bare tungsten(110), reaction Hf(NMe2)4 → C8H23HfN4* + H* (by C-H scission; Hf(NMe2)4 = tetrakis(dimethylamido)hafnium) at a full inhibitor layer of phenylphosphonic acid (bound by PhPO3H2 → PC6H6O3* + ½ H2; 2.0 per nm²), at a gas pressure of 10 Pa, in a 1.48 nm² simulation cell | transition-state theory on optB88-vdW//r2SCAN+rVV10 (remark: not checked against measurements; an unconfirmed saddle; assumes that the H is carried off; other bonds change too; the true top may be higher; with estimated vibrations) | log10 of the net rate per site in s⁻¹, ignoring competing reactions (150 °C): 4.1 | log10 of the net rate per site in s⁻¹, ignoring competing reactions (250 °C): 3.7 | log10 of the net rate per site in s⁻¹, ignoring competing reactions (350 °C): 2.2